First-principles data

We ran r2SCAN on the calcium manganese platinum silicide Ca2MnPt4Si3 (P-4m2) and found that its field gradient Vzz (Ca) is 1.16 ×10²¹ V/m², its field gradient's asymmetry (Ca) is 0.10, its quadrupole coupling size (Ca) is 1.14 MHz, its highest NQR line (Ca) is 0.244 MHz, its field gradient Vzz (Mn) is 2.88 ×10²¹ V/m² and its field gradient's asymmetry (Mn) is 0.00.

When CuMoO3F2 (P21/m) is calculated with r2SCAN+U, the field gradient Vzz (Cu) is -17.9 ×10²¹ V/m², the field gradient's asymmetry (Cu) is 0.14, the quadrupole coupling size (Cu) is 95.3 MHz, the highest NQR line (Cu) is 47.8 MHz, the field gradient Vzz (Mo) is -6.88 ×10²¹ V/m² and the field gradient's asymmetry (Mo) is 0.74.